LiMnVO4 in Cmcm, gap: HSE06, wavelength: 234, period: 94, width: 28, height: 142
functional: r²SCAN+U with the gap of HSE06, with independent particles
film refractive index at 234 nm: 2.58
film extinction coefficient at 234 nm: 0.99